{"compound": "Ca2SnS4", "space_group": "Pbam", "method": "r²SCAN", "mean Bader charge (Ca) [e]": 1.53, "mean Bader charge (Sn) [e]": 1.71, "mean Bader charge (S) [e]": -1.19}
{"compound": "MoPt3", "space_group": "I4/mmm", "method": "r²SCAN", "mean Bader charge (Mo) [e]": 1.25, "mean Bader charge (Pt) [e]": -0.42}
{"compound": "Cr2NaO8Th", "space_group": "I-4m2", "method": "r2SCAN+U", "mean Bader charge (Na) [e]": 0.90, "mean Bader charge (Cr) [e]": 2.17, "mean Bader charge (Th) [e]": 2.87, "mean Bader charge (O) [e]": -1.01}
{"compound": "O4PV", "space_group": "Pnma", "method": "r2SCAN+U", "mean Bader charge (V) [e]": 2.04, "mean Bader charge (P) [e]": 3.88, "mean Bader charge (O) [e]": -1.48}